Calculated properties

GGA-PBEsol predicts that Sc3Si2Cl (P-3m1) has a formation energy of -0.90 eV per atom.
GGA-PBEsol gives Hg2SSe (P3m1) a volume of 27.3 Å³ per atom.